Calculated properties

RPBE//rev-vdW-DF2 gives CH3CH2I on Mo(110) in the presence of preadsorbed Cp (2.3 × 10¹⁴ cm⁻²) (1.75 nm² surface supercell) (remark: the same calculation in rev-vdW-DF2 missed its lab check on clean surfaces) an adsorption energy (negative if bound) of -0.21 eV.